First-principles data

* Mg4IrCu [I422]: r2SCAN C11 108 GPa, C12 68.0 GPa, C13 42.5 GPa, C33 136 GPa, C44 42.3 GPa, C66 61.8 GPa